{"formula": "Ag2SiTe3", "sg": "No. 36", "case": "(010) slab, 11.4 Å film", "xc": "DFT-r2SCAN", "CBM depth below vacuum [eV]": 4.24}
{"formula": "TiS2", "sg": "No. 141", "case": "Se substitutional on S, 1 in 32", "xc": "DFT-HSE06", "remark": "doubtful: the cells may differ in a second way, such as a distortion that only some of them made, so their differences needn't come from the stated change", "theoretical largest energy gap near the Fermi level [eV]": 0.506, "theoretical energy separation between the highest filled and lowest empty states [eV]": 0.506, "measured": "undoped TiS2 (1T, P-3m1): band gap = 0.17 eV"}
{"formula": "Ge2As2Te5", "sg": "No. 164", "xc": "r2SCAN0", "theoretical largest energy gap near the Fermi level [eV]": 0.969, "theoretical energy separation between the highest filled and lowest empty states [eV]": 0.969}
{"formula": "HP3-SiS2", "xc": "DFT-PBEsol", "median optical transition energy [eV]": 6.108}